DFT results

Q: What does HSE06+D3(BJ) give for C10H22MgN4O16P4 in P-1 (P = 4 GPa)?
A: The calculated electronic band gap is 5.60 eV.

Task: estimate the LDA result for K2AlGaS4 in C2.
Answer: formation energy per atom -1.28 eV/atom

Task: estimate the TASK result for Mg2VO3 in Immm.
Answer: maximum local spin moment 2.661 μ_B

Task: estimate the PBEsol result for Zr2TiMo9 in Immm.
Answer: density of electronic states g(E) within roughly 0.4 eV on either side of the Fermi level 0.681 states/eV per atom, G_VRH 84.58 GPa, Young's modulus (Voigt–Reuss–Hill average) 225.0 GPa, polycrystalline Poisson's ratio ν (Hill average) 0.330, polycrystalline longitudinal sound velocity 5.954 km/s and S-wave velocity of the polycrystalline material 2.999 km/s

Q: What does HSE06+D3(BJ) give for Te in C2/c?
A: The calculated electronic band gap is 1.10 eV.
Experiment gives Te (P3121) a band gap of 0.34 eV (300 K).

Task: estimate the HSE06 result for ZnTe (zinc telluride) in R3m.
Answer: electron band mass 0.12 mₑ
When ZnTe (cubic, F-43m) is measured, the electron mass is 0.122 m_e.

Task: estimate the r2SCAN+D3(BJ) result for NOBrF4 in I4cm (P = 1 GPa).
Answer: electron band mass 2.29 mₑ

Task: estimate the N12 result for V2ZrCo3 in P4/mmm.
Answer: density of electronic states g(E) within roughly 0.2 eV on either side of the Fermi level 1.106 states/eV per atom, DOS spin polarization near E_F 22.21 %, maximum local spin moment 1.065 μ_B, MCA energy (positive for easy-axis anisotropy) -0.014 meV/atom, uniaxial magnetocrystalline anisotropy constant K_u (positive for easy axis) -0.179 MJ/m³ and orbital magnetic moment μ_L of the most magnetic species 0.017 μ_B